Q: What does HSE06 give for Cs2BiF5 (I4mm)?
A: The calculated bandgap is 6.32 eV.

Q: What does r²SCAN+rVV10 give for Bi5Mg7 (R3m)?
A: The ρ is 5.79 g/cm3, the decomposition energy ΔEd (compound minus competing phases) is 62 meV/atom, the atomisation energy per atom is 2.36 eV/atom and the D(EF) is 0.30 per eV per atom.

Q: What does HSE06 give for HfHgF6 (P-6)?
A: The calculated bandgap is 5.67 eV.

Task: estimate the r²SCAN+U result for OsMn2NiO6 (P2_1/c).
Answer: largest atomic magnetic moment 4.09 Bohr magnetons, net magnetization 1.12 T, modulus of the electron spin polarization P(EF) 82 % and magnetic energy difference ΔE = E_other − EFM (lowest-energy other order) 7 meV per magnetic atom

Task: estimate the r2SCAN result for Mo2FeB2 (molybdenum iron boride) (Immm).
Answer: largest atomic magnetic moment 1.82 Bohr magnetons, net magnetization 0.00 T, modulus of the electron spin polarization P(EF) 0.0 % and magnetic energy difference ΔE = E_other − EFM (lowest-energy other order) -10 meV per magnetic atom

Task: estimate the the RPA on formation and cohesion (on PBEsol's orbitals) result for Pt2Si (diplatinum silicide) (I4/mmm).
Answer: E_f (RPA) -0.68 eV/atom
Measurements on it find a formation enthalpy of -213.4 kJ/mol.

Q: What does r²SCAN+U give for ReMnF6 (I4/m)?
A: The largest atomic magnetic moment is 4.25 Bohr magnetons and the net magnetization is 0.18 T.

Q: What does r2SCAN give for VCu2TlS4 (P2)?
A: The ρ is 4.41 g/cm3, the decomposition energy ΔEd (compound minus competing phases) is 0 meV/atom and the atomisation energy per atom is 4.02 eV/atom.

Task: estimate the PBE result for PbRh2Li4Ge (I-42d).
Answer: net magnetic moment μ 0.00 μB/atom

Q: What does HSE06 give for InIrF6 (R-3)?
A: The calculated smallest direct band-gap energy Eg,dir is 3.79 eV.

Task: estimate the PBE result for Mn2O3Br (R-3m).
Answer: E_form -1.35 eV/atom

Q: What does r2SCAN give for HgCuRbF6 (Cccm)?
A: The volume per atom is 16.1 Å³ per atom.

Q: What does r²SCAN+rVV10 give for monoclinic aluminum orthoniobate?
A: The ρ is 4.35 g/cm3 and the atomisation energy per atom is 6.78 eV/atom.

Task: estimate the r²SCAN+rVV10 result for CoNiKSe2 (C222).
Answer: largest atomic magnetic moment 2.11 Bohr magnetons, net magnetization 0.00 T, modulus of the electron spin polarization P(EF) 0.0 % and magnetic energy difference ΔE = E_other − EFM (lowest-energy other order) -19 meV per magnetic atom

Q: What does r2SCAN give for BaZn2BiP (Pnma)?
A: The volume per atom is 25.4 Å³ per atom.

Q: What does PBE give for NiCo2Si6 (P-3m1)?
A: The ρ is 4.92 g/cm3, the decomposition energy ΔEd (compound minus competing phases) is -4 meV/atom, the atomisation energy per atom is 5.14 eV/atom and the D(EF) is 0.25 per eV per atom.